First-principles data

HSE06+BSE predicts that Ca2SiF8 in No. 12 has a BSE refractive index at 589 nm of 1.516.
HSE06+BSE predicts that RaSrBr4 in No. 166 ((0001) plane strained biaxially by +2%) has a BSE refractive index at 589 nm of 1.955.
HSE06+BSE predicts that AlBN2 in No. 160 (under 3 GPa pressure) has a BSE refractive index at 589 nm of 2.230.
HSE06+BSE gives Al6N5P in P31m a BSE refractive index at 589 nm of 2.431.
HSE06+BSE gives Mg3ZnGe2O8 in No. 166 (keeping the Mg3ZnSi2O8 lattice) a BSE refractive index at 589 nm of 1.826.
HSE06+BSE predicts that Zn2ZrO4 in No. 12 has a BSE refractive index at 589 nm of 2.044.
HSE06+BSE predicts that gamma-tellurium dioxide in No. 19 has a BSE refractive index at 589 nm of 2.406. Experimentally, TeO2 (phase not stated) has a refractive index of 2.26 (single crystal, at 630 nm, anomalous Bragg diffraction geometry).
HSE06+BSE gives SrCaO2 in No. 123 (under 6 GPa pressure) a BSE refractive index at 589 nm of 2.042.
HSE06+BSE gives normal spinel magnesium orthostannate a BSE refractive index at 589 nm of 1.969.
HSE06+BSE gives Bi2ScAlO6 in No. 146 (+1.5% biaxial strain in (0001), no Poisson relaxation) a BSE refractive index at 589 nm of 2.551.
G0W0+BSE gives LiTlS in P3m1 a BSE refractive index at 589 nm of 2.826.
G0W0+BSE predicts that BaSr3Hf4O12 in No. 123 (keeping the BaSr3Ti4O12 lattice) has a BSE refractive index at 589 nm of 2.029.
HSE06+BSE predicts that A-type yttria (ε = +2.25% along [1-100], all other strain components zero) has a BSE refractive index at 589 nm of 2.173. In experiments on unstrained Y2O3 (Ia-3), the refractive index is 1.92 (average index).
HSE06+BSE gives MgCa3O4 in No. 215 (keeping the MgCd3O4 lattice) a BSE refractive index at 589 nm of 1.926.
HSE06+BSE predicts that AcZn2PN4 in No. 121 (+2.25% biaxial strain in (100), no Poisson relaxation) has a BSE refractive index at 589 nm of 2.596.
HSE06+BSE predicts that Mg2BN2Br in No. 15 (under 8 GPa pressure) has a BSE refractive index at 589 nm of 2.127.